Simulation summary

compound, symmetry, system, functional, remark, E_surf [J/m2]
C6Hf3Nb2Ta, C2/m, "(010) facet, 14.4 Å thick layer", BEEF-vdW, doubtful: it includes the strain energy of another functional's geometry, 3.4
B6MgSc2, P6/mmm, "(10-10) facet, 18.6 Å thick layer", hybrid DFT (HSE06), doubtful: it includes the strain energy of another functional's geometry, 3.1
Ag2Pd5Zr, I4/mmm, "(100) facet, 10.1 Å thick layer", EAM (force field), -, 1.5
PbSn5Te6, C2/m, "(010) facet, 6.7 Å thick layer", HSEsol, doubtful: it includes the strain energy of another functional's geometry, 0.5
Ca4InSb, P4/mmm, "(101) facet, 8.6 Å thick layer", DFT (PBEsol), -, 0.5
Ni3O6Tl, C2/m, "(010) facet, 12.7 Å thick layer", hybrid DFT (HSE06), doubtful: it includes the strain energy of another functional's geometry, 0.2
AgF2Rb, R-3m, "(10-10) facet, 5.9 Å thick layer", DFT (r2SCAN), doubtful: it includes the strain energy of another functional's geometry, 0.2
Sn2TaTi3, P-3m1, "(10-10) facet, 4.0 Å thick layer", hybrid DFT (HSE06), doubtful: it includes the strain energy of another functional's geometry, 1.9
AsSc2Te, P63/mmc, "(11-20) facet, 7.8 Å thick layer", HSE12, doubtful: it includes the strain energy of another functional's geometry, 1.1
GePdRuSi, Pmn21, "(010) facet, 11.3 Å thick layer", SevenNet-l3i5 (machine-learned potential), -, 1.2
ullmannite-type IrSSb, -, "(001) facet, 6.0 Å thick layer", r2SCAN+rVV10, -, 1.4
AgGa2Pt2, P4/mbm, "(100) facet, 11.1 Å thick layer", DFT (r2SCAN), -, 1.5
Ge2W, I4/mmm, "(101) facet, 9.2 Å thick layer", r2SCAN+SOC, -, 1.5
NiAs-type IrSb, -, "(11-20) facet, 8.0 Å thick layer", hybrid DFT (HSE06), doubtful: it includes the strain energy of another functional's geometry, 1.2
AgAlMg2S4, I-42m, "(100) facet, 8.5 Å thick layer", MACE-MPA-0 (machine-learned potential), -, 0.8
Au2BaMgZn2, P-3m1, "(10-10) facet, 11.7 Å thick layer", DFT (PBEsol), -, 1.1
Ag2Ga2SSe3, C2, "(100) surface, 10.9 Å film", DFT (r2SCAN), -, 0.7
CaCuMg, Pbcm, "(100) facet, 5.7 Å thick layer", DFT (LDA), doubtful: it includes the strain energy of another functional's geometry, 0.7
At2Cs2ORb2, I4/mmm, "(100) facet, 5.7 Å thick layer", DFT (PBEsol), -, 0.1
Hf2Au3Cu, P4mm, "(110) surface, 9.8 Å film", hybrid DFT (HSE06), doubtful: it includes the strain energy of another functional's geometry, 1.2
CoGeNi, Pmc21, "(110) facet, 10.0 Å thick layer", PET-OMat-S (machine-learned potential), -, 1.8
PtTa5, Cmmm, "(010) facet, 6.7 Å thick layer", DFT (r2SCAN), -, 3.1
Pd8PtSn2, Immm, "(001) facet, 5.9 Å thick layer", DFT (PBEsol), -, 1.6
Au4In2Sb, R-3m, "(11-20) facet, 3.6 Å thick layer", DFT (r2SCAN), -, 0.6